Simulation summary

At the HSE06 hybrid DFT level, cubic Hf$_6$InBi (Pm-3) (on the lattice of Ti6InBi) shows a theoretical band gap of 0.0 eV.

According to HSE06 hybrid DFT, monoclinic Mo$_2$WPd$_3$AlGe$_2$ (Pm) (on the lattice of Mo2WCo3AlGe2) has a theoretical band gap of 0.0 eV.